* CFTS in #121, (100)-oriented surface, 5.4 Å film: hybrid DFT (HSE06) (remark: not the ground state) work function 5.67 eV
* Ti3Rh2Pd in #123, (110)-oriented surface, 8.2 Å film: HSE12s work function 4.17 eV